According to HSE06+rVV10 on r2SCAN+rVV10 geometries, single Mg atom on freestanding GaS monolayer with one S vacancy in the top S layer (remark: the same calculation in r2SCAN+rVV10 missed its lab check; a lower state that displaces an atom of the sheet isn't counted) has an E$_{ads}$ at the most favorable site, referenced to the isolated atom, positive for binding of 0.92 eV and a most favourable site energy, adatom on the perfect sheet taken as zero of -0.74 eV. At the r2SCAN+rVV10 level, Ni (single atom) / free-standing pristine 1L 1T-PtSe$_{2}$ (remark: this method missed its lab check) shows an E$_{ads}$ at the most favorable site, referenced to the isolated atom, positive for binding of 2.69 eV and an adsorption energy at the most stable site relative to bulk Ni, negative if more stable than the bulk of 2.15 eV. At the rev-vdW-DF2 on r2SCAN+rVV10 geometries level, one Mo atom on free-standing graphene with a six-atom hole (one ring) whose 6 rim atoms are replaced by N (remark: the same calculation in r2SCAN+rVV10 missed its lab check) shows an E$_{ads}$ at the most favorable site, referenced to the isolated atom, positive for binding of 5.35 eV and a most favourable site energy, adatom on the perfect sheet taken as zero of -5.00 eV. At the rev-vdW-DF2 on r2SCAN+rVV10 geometries level, single Fe atom on free-standing graphene with a six-atom vacancy (one ring removed) whose 6 edge atoms are each terminated by one F (remark: the same calculation in r2SCAN+rVV10 missed its lab check; a lower state that displaces an atom of the sheet isn't counted) shows an E$_{ads}$ at the most favorable site, referenced to the isolated atom, positive for binding of 0.80 eV and a most favourable site energy, adatom on the perfect sheet taken as zero of -0.26 eV. According to r2SCAN+rVV10, Cd on pristine free-standing 1L h-BN (single atom) (remark: this method missed its lab check) has an E$_{ads}$ at the most favorable site, referenced to the isolated atom, positive for binding of 0.17 eV, an energy at the penetration transition state, referenced to the free atom of 10.39 eV, an adsorption energy at the most stable site relative to bulk Cd, negative if more stable than the bulk of 1.15 eV and an energy of the penetration transition state referenced to bulk Cd of 11.72 eV. At the RPBE on r2SCAN+rVV10 geometries level, one Bi atom on free-standing single-layer 1H-MoS$_{2}$ with 3 vacant S columns around one ring (remark: the same calculation in r2SCAN+rVV10 missed its lab check) shows an E$_{ads}$ at the most favorable site, referenced to the isolated atom, positive for binding of 3.40 eV, an energy at the penetration transition state, referenced to the free atom of -0.39 eV, a most favourable site energy, adatom on the perfect sheet taken as zero of -3.45 eV and an energy relative to an adatom on the pristine sheet at the transition state for passing through of -0.44 eV. According to r2SCAN+rVV10 on rev-vdW-DF2 geometries, one In atom on a free-standing 1H-TaS$_{2}$ monolayer with a top-bottom S vacancy pair at the closest possible separation (remark: this method missed its lab check; noisy, as this method makes the sheet falsely magnetic) has an E$_{ads}$ at the most favorable site, referenced to the isolated atom, positive for binding of 3.02 eV, an energy at the penetration transition state, referenced to the free atom of -0.79 eV, a most favourable site energy, adatom on the perfect sheet taken as zero of 0.01 eV and an energy relative to an adatom on the pristine sheet at the transition state for passing through of 2.25 eV. At the rev-vdW-DF2 on r2SCAN+rVV10 geometries level, one Cr atom on free-standing graphene with a divacancy whose 4 rim atoms are replaced by N and O in turn (remark: the same calculation in r2SCAN+rVV10 missed its lab check) shows an E$_{ads}$ at the most favorable site, referenced to the isolated atom, positive for binding of 3.56 eV and a most favourable site energy, adatom on the perfect sheet taken as zero of -3.15 eV. At the rev-vdW-DF2 on r2SCAN+rVV10 geometries level, a single Na atom adsorbed on unsupported monolayer h-BN with an O-substituted B vacancy (3 rim sites occupied by O) (remark: the same calculation in r2SCAN+rVV10 missed its lab check) shows an E$_{ads}$ at the most favorable site, referenced to the isolated atom, positive for binding of 0.41 eV, an energy at the penetration transition state, referenced to the free atom of 3.00 eV, a most favourable site energy, adatom on the perfect sheet taken as zero of -0.26 eV and an energy relative to an adatom on the pristine sheet at the transition state for passing through of 3.15 eV. According to RPBE on r2SCAN+rVV10 geometries, Sb single atom on pristine 1H-phase WSe$_{2}$ monolayer, free-standing (remark: the same calculation in r2SCAN+rVV10 missed its lab check) has an E$_{ads}$ at the most favorable site, referenced to the isolated atom, positive for binding of -0.08 eV and an energy at the penetration transition state, referenced to the free atom of 5.82 eV. According to DFT-r2SCAN, a pair of substitutional Ru and F atoms on the Cu sublattice of Cu (copper) (#225) (separated by 4.34 Å in a supercell with 108 lattice sites, nominal site-to-site distance 4.37 Å, 1 host atom adjacent to both) (remark: this method missed its lab check on indium's pairs in Cu and Ag) has a binding energy of the complex (positive if association is favoured) of 0.036 eV. At the RPBE on r2SCAN+rVV10 geometries level, one Ru atom on free-standing monolayer 1H-MoSe2 with one Se vacancy in the upper face (remark: the same calculation in r2SCAN+rVV10 missed its lab check) shows an E$_{ads}$ at the most favorable site, referenced to the isolated atom, positive for binding of 4.03 eV, an energy at the penetration transition state, referenced to the free atom of -1.29 eV, a most favourable site energy, adatom on the perfect sheet taken as zero of -2.12 eV and an energy relative to an adatom on the pristine sheet at the transition state for passing through of 0.62 eV. According to RPBE on r2SCAN+rVV10 geometries, one Sr atom on free-standing monolayer 1H-WS2 with one W vacancy (remark: the same calculation in r2SCAN+rVV10 missed its lab check) has an E$_{ads}$ at the most favorable site, referenced to the isolated atom, positive for binding of 3.72 eV, an energy at the penetration transition state, referenced to the free atom of -2.34 eV, a most favourable site energy, adatom on the perfect sheet taken as zero of -3.49 eV and an energy relative to an adatom on the pristine sheet at the transition state for passing through of -2.11 eV. According to rev-vdW-DF2, single Mn atom on freestanding 1H-NbS$_{2}$ monolayer with one S vacancy in the top S layer (remark: the same calculation in r2SCAN+rVV10 missed its lab check) has an E$_{ads}$ at the most favorable site, referenced to the isolated atom, positive for binding of 3.54 eV, an energy at the penetration transition state, referenced to the free atom of -1.45 eV, an adsorption energy at the most stable site relative to bulk Mn, negative if more stable than the bulk of 0.39 eV, an energy of the penetration transition state referenced to bulk Mn of 2.49 eV, a most favourable site energy, adatom on the perfect sheet taken as zero of 0.47 eV and an energy relative to an adatom on the pristine sheet at the transition state for passing through of 2.56 eV. According to RPBE on r2SCAN+rVV10 geometries, one Cr adatom on free-standing monolayer h-BN with a tetravacancy (one N and its three neighbours removed) whose 6 rim atoms each hold one H (remark: the same calculation in r2SCAN+rVV10 missed its lab check) has an E$_{ads}$ at the most favorable site, referenced to the isolated atom, positive for binding of -0.10 eV, an energy at the penetration transition state, referenced to the free atom of 1.27 eV, a most favourable site energy, adatom on the perfect sheet taken as zero of -0.03 eV and an energy relative to an adatom on the pristine sheet at the transition state for passing through of 1.14 eV. At the PBEsol on rescaled r2SCAN geometries level, the C_i–C_i defect pair in Ir (iridium) (#225) (supercell size: 108 sites) (remark: not checked against measurements; may not be converged with the k-mesh) shows a binding energy of the lowest-energy configuration found (positive = attractive) of -0.037 eV. According to RPBE on r2SCAN+rVV10 geometries, single Ru atom on suspended pristine single-layer h-BN, 2% biaxial tension applied (remark: the same calculation in r2SCAN+rVV10 missed its lab check) has an E$_{ads}$ at the most favorable site, referenced to the isolated atom, positive for binding of 0.53 eV and an energy at the penetration transition state, referenced to the free atom of 4.56 eV. At the RPBE on r2SCAN+rVV10 geometries level, single Cr atom on freestanding GaSe monolayer with one Se vacancy in the top Se layer (remark: the same calculation in r2SCAN+rVV10 missed its lab check) shows an E$_{ads}$ at the most favorable site, referenced to the isolated atom, positive for binding of 2.87 eV and a most favourable site energy, adatom on the perfect sheet taken as zero of -2.29 eV. At the HSE06+rVV10 on r2SCAN+rVV10 geometries level, one Zr atom on a free-standing 1H-MoSe$_{2}$ monolayer with a top-bottom Se vacancy pair at the closest possible separation (remark: the same calculation in r2SCAN+rVV10 missed its lab check) shows an E$_{ads}$ at the most favorable site, referenced to the isolated atom, positive for binding of 6.66 eV, an energy at the penetration transition state, referenced to the free atom of -4.61 eV, a most favourable site energy, adatom on the perfect sheet taken as zero of -4.09 eV and an energy relative to an adatom on the pristine sheet at the transition state for passing through of -2.04 eV. At the r2SCAN+rVV10 level, one Li atom on free-standing monolayer 1T-PtSe2 with two Se vacancies, one in each face and as close as they can be (remark: this method missed its lab check) shows an E$_{ads}$ at the most favorable site, referenced to the isolated atom, positive for binding of 3.06 eV, an adsorption energy at the most stable site relative to bulk Li, negative if more stable than the bulk of -1.44 eV and a most favourable site energy, adatom on the perfect sheet taken as zero of -0.97 eV. According to HSE06+rVV10 on r2SCAN+rVV10 geometries, single sodium atom on free-standing graphene with a four-atom vacancy centred on one C with its three neighbours, its 6 edge atoms each bonded to one H (remark: the same calculation in r2SCAN+rVV10 missed its lab check) has an E$_{ads}$ at the most favorable site, referenced to the isolated atom, positive for binding of 1.35 eV, an energy at the penetration transition state, referenced to the free atom of -0.63 eV, a most favourable site energy, adatom on the perfect sheet taken as zero of -0.56 eV and an energy relative to an adatom on the pristine sheet at the transition state for passing through of 0.17 eV. At the PBEsol on rescaled r2SCAN geometries level, the Ti-C pair (Ti on Al's site and C off-centre on a vacant Ni site) in NiAl (Pm-3m) (CsCl type structure, 108-site supercell, 4.54 Å apart, on lattice sites 4.75 Å apart, sharing no host neighbours, C beside 1 Ni and 4 Al) (remark: not checked against measurements; the lone C has another site of nearly the same energy; may include binding to the vacancy beside C) shows a binding energy of the complex (positive if association is favoured) of 0.035 eV. At the RPBE on r2SCAN+rVV10 geometries level, lone titanium adatom on suspended monolayer 1H-MoTe$_{2}$ with one oxygen dopant replacing an Te atom of the upper face (remark: the same calculation in r2SCAN+rVV10 missed its lab check) shows an E$_{ads}$ at the most favorable site, referenced to the isolated atom, positive for binding of 4.71 eV, an energy at the penetration transition state, referenced to the free atom of -1.13 eV, a most favourable site energy, adatom on the perfect sheet taken as zero of -3.27 eV and an energy relative to an adatom on the pristine sheet at the transition state for passing through of 0.31 eV. At the RPBE on r2SCAN+rVV10 geometries level, single Mo atom on freestanding InSe monolayer with one Se vacancy in the top Se layer (remark: the same calculation in r2SCAN+rVV10 missed its lab check) shows an E$_{ads}$ at the most favorable site, referenced to the isolated atom, positive for binding of 3.90 eV and a most favourable site energy, adatom on the perfect sheet taken as zero of -3.27 eV. According to rev-vdW-DF2 on r2SCAN+rVV10 geometries, one Ir atom on free-standing monolayer 1H-MoS2 with one S vacancy in the upper face, at 2% biaxial tension (remark: the same calculation in r2SCAN+rVV10 missed its lab check) has an E$_{ads}$ at the most favorable site, referenced to the isolated atom, positive for binding of 5.91 eV, an energy at the penetration transition state, referenced to the free atom of -2.65 eV, a most favourable site energy, adatom on the perfect sheet taken as zero of -2.34 eV and an energy relative to an adatom on the pristine sheet at the transition state for passing through of 0.91 eV. At the rev-vdW-DF2 on r2SCAN+rVV10 geometries level, lone nickel adatom on suspended monolayer 1H-WS$_{2}$ with one oxygen dopant replacing an S atom of the upper face (remark: the same calculation in r2SCAN+rVV10 missed its lab check) shows an E$_{ads}$ at the most favorable site, referenced to the isolated atom, positive for binding of 3.15 eV, an energy at the penetration transition state, referenced to the free atom of 1.41 eV, a most favourable site energy, adatom on the perfect sheet taken as zero of 0.02 eV and an energy relative to an adatom on the pristine sheet at the transition state for passing through of 4.57 eV. According to r2SCAN+rVV10, one Rh adatom on free-standing monolayer h-BN with a tetravacancy (one N and its three neighbours removed) whose 6 rim atoms each hold one H (remark: this method missed its lab check) has an E$_{ads}$ at the most favorable site, referenced to the isolated atom, positive for binding of 1.27 eV, an energy at the penetration transition state, referenced to the free atom of -0.80 eV, an adsorption energy at the most stable site relative to bulk Rh, negative if more stable than the bulk of 4.52 eV, an energy of the penetration transition state referenced to bulk Rh of 4.99 eV, a most favourable site energy, adatom on the perfect sheet taken as zero of -0.27 eV and an energy relative to an adatom on the pristine sheet at the transition state for passing through of 0.20 eV. According to r2SCAN+rVV10, Al (single atom) / free-standing pristine 1L 1T-PtS$_{2}$ (remark: this method missed its lab check) has an E$_{ads}$ at the most favorable site, referenced to the isolated atom, positive for binding of 4.61 eV, an energy at the penetration transition state, referenced to the free atom of -1.75 eV, an adsorption energy at the most stable site relative to bulk Al, negative if more stable than the bulk of -0.87 eV and an energy of the penetration transition state referenced to bulk Al of 1.99 eV. At the RPBE on rescaled r2SCAN geometries level, the Cu-F pair (Cu on Al's site and F off-centre on a vacant Al site) in Al (Fm-3m) (108-site supercell, 3.28 Å apart, on lattice sites 3.99 Å apart, sharing 2 host neighbours, F beside 3 Al) (remark: the same calculation in r2SCAN missed its lab check on indium's pairs in Cu and Ag; takes r2SCAN's k-mesh correction, which is too large for this functional; may include binding to the vacancy beside F; may not be converged with the k-mesh) shows a binding energy of the complex (positive if association is favoured) of 0.059 eV. According to HSE06+rVV10 on r2SCAN+rVV10 geometries, a lone silver (Ag) atom on free-standing monolayer h-BN with an isolated B vacancy, lattice stretched 2% in both in-plane directions (remark: the same calculation in r2SCAN+rVV10 missed its lab check) has an E$_{ads}$ at the most favorable site, referenced to the isolated atom, positive for binding of 3.66 eV, an energy at the penetration transition state, referenced to the free atom of -2.36 eV, a most favourable site energy, adatom on the perfect sheet taken as zero of -3.48 eV and an energy relative to an adatom on the pristine sheet at the transition state for passing through of -2.17 eV. At the RPBE on r2SCAN+rVV10 geometries level, single Hf atom on S-deficient freestanding monolayer 1T-HfS$_{2}$, one S atom removed from the top surface (remark: the same calculation in r2SCAN+rVV10 missed its lab check; a site away from the opening is lower) shows an E$_{ads}$ at the most favorable site, referenced to the isolated atom, positive for binding of 4.61 eV and a most favourable site energy, adatom on the perfect sheet taken as zero of -0.42 eV. At the rev-vdW-DF2 on r2SCAN+rVV10 geometries level, isolated vanadium atom on a free-standing hexagonal BN monolayer with a single boron vacancy (remark: the same calculation in r2SCAN+rVV10 missed its lab check) shows an E$_{ads}$ at the most favorable site, referenced to the isolated atom, positive for binding of 10.75 eV, an energy at the penetration transition state, referenced to the free atom of -9.56 eV, a most favourable site energy, adatom on the perfect sheet taken as zero of -9.98 eV and an energy relative to an adatom on the pristine sheet at the transition state for passing through of -8.79 eV.